DFT results

## Sr2Pd3ZnAlGa3 (Cm)
HSE06 results
V/N: 20.4 Å3/atom

## NiV2Se4(010) surface (C2/m), 5.0-Å-thick slab
r²SCAN results
E_vac − E_F: 5.17 eV

## WInO4 (C2/m)
PET-OMat-S (machine-learned potential) results
remark: doubtful: it relaxed to a cell whose proportions differ from the given one's by over 8%
V/N: 12.7 Å3/atom

## ReOF2 (C2/m), two-dimensional crystal, layer count 2
r²SCAN results
remark: doubtful
E_vac − E_F: 7.15 eV

## La5IrGa2 (Pbam), neutral La vacancy (next to 1 Ir), 32-atom cell
HSE12 results
N(E) within ~0.4 eV of E_F: 0.666 states/eV per atom

## Mg2ScZn(100) surface (I4/mmm), 4.5-Å-thick slab
LDA results
E_vac − E_F: 3.79 eV

## KGaPo2(101) surface (I4/mcm), 8.2-Å-thick slab
r²SCAN results
theoretical VBM–CBM gap: 1.30 eV

## Y2FeGa6, slab model of the (111) surface, ≈15-Å-thick layer with the outermost Ga substituted by Zn, indices in the ordered crystal's lattice basis
GGA-PBEsol results
net spin moment: 0.21 Bohr magnetons per atom

## Mg3La3PdIn2, slab model of the (10-10) surface, ~13 Å thick, indexed on the ordered crystal's axes
r²SCAN results
N(E) within ~0.2 eV of E_F: 1.028 states/eV per atom

## Nd2Bi3SbO8I2 (I4mm)
GGA-PBEsol results
V/N: 18.2 Å3/atom

## BaSrCuGe(11-20) surface (R3m), 6.5-Å-thick slab
r²SCAN+rVV10 results
N(E) within ~0.2 eV of E_F: 0.575 states/eV per atom

## InAl4BAs6 (P3m1), Zn atom occupying an In lattice site, 1-in-4 replacement
GGA-PBEsol results
remark: doubtful: the moment doesn't fit the electron count, so bands are partly filled on this k-mesh
net spin magnetization integrated over the cell: 0.771 μB
largest single-site spin moment (m_max): 0.048 μB